With PET-OMAD-S (machine-learned potential), we obtain for Zn₂PbTe₃ in P3m1, No. 156 (remark: doubtful: it includes the strain energy of another functional's geometry) a ΔH_f of -0.27 eV/atom.

With SCAN, we obtain for CsInNb₂O₇ in P4/mmm, No. 123 (remark: doubtful: it includes the strain energy of another functional's geometry) a ΔH_f of -2.40 eV/atom.

With PET-OMat-S (machine-learned potential), we obtain for AlBP₂ in Pmma, No. 51 (remark: doubtful: it includes the strain energy of another functional's geometry) a ΔH_f of 0.15 eV/atom.

Calculations on Ag₅CuSn₂ in Pmm2, No. 25 with SevenNet-l3i5 (machine-learned potential) yield a ΔH_f of 0.01 eV/atom.